Calculated properties

| formula | space group | theory | remark | complexity factor of the holes in HSE06 | hole mass in HSE06, in the lightest direction [mₑ] | hole mass in HSE06, in the heaviest direction [mₑ] | least vertical distance from the holes' band to the next, near its edge, in HSE06 [eV] | assured complexity factor of the holes in HSE06 | assured density-of-states mass of the holes in HSE06 [mₑ] |
|---|---|---|---|---|---|---|---|---|---|
| AuSiP | No. 160 | HSE06 | - | 33.0 | 0.60 | 1.01 | 0.12 | 7.8 | 2.60 |
| ordered Rb1.5Na0.5RuO4 | No. 164 | HSE06 | without spin-orbit coupling | 0.6 | 17.93 | 37.11 | 0.01 | 0.6 | 10.16 |
| ZnAlPSe | No. 25 | HSE06 | - | 2.8 | 0.21 | 7.71 | 0.15 | 2.8 | 0.94 |
| AgZn2InS4 | I-42m | HSE06 | - | 2.9 | 0.71 | 0.95 | 0.01 | 2.9 | 1.58 |
| Cu6SnWSe8 | No. 216 | HSE06 | - | 1.8 | 0.92 | 0.92 | 0.00 | 1.8 | 1.36 |
| RhAsS | P213 | HSE06 | - | 7.0 | 0.39 | 0.39 | 0.12 | 7.0 | 1.41 |
| Cu3VSe2S2 | No. 35 | HSE06 | - | 0.9 | 0.64 | 0.81 | 0.07 | 0.9 | 0.69 |
| Ga2SnTe | No. 122 | HSE06 | - | 1.7 | 0.35 | 0.35 | 0.01 | 1.7 | 0.50 |
| In3AsP2 | No. 9 | HSE06 | - | 1.6 | 0.44 | 0.53 | 0.01 | 1.6 | 0.66 |
| Rb2P2S6 | No. 71 | HSE06 | - | 4.9 | 0.58 | 10.76 | 0.14 | 4.2 | 2.86 |
| Ba2OTe | No. 129 | HSE06 | - | 2.3 | 0.70 | 1.24 | 0.01 | 2.3 | 1.41 |
| K2CdSnO4 | No. 5 | HSE06 | - | 1.1 | 1.87 | 7.25 | 0.30 | 1.1 | 2.53 |